{"formula": "IrCoMg2Ge2", "sg": "Ibam", "xc": "r2SCAN meta-GGA", "occupation n_3d per Co atom": 8.1, "EF-referenced center of mass of the occupied Co 3d partial DOS [eV]": -1.84, "occupation n_5d per Ir atom": 8.3, "EF-referenced center of mass of the occupied Ir 5d partial DOS [eV]": -3.49, "occupation n_4s per Ge atom": 1.6, "EF-referenced center of mass of the occupied Ge 4s partial DOS [eV]": -9.41}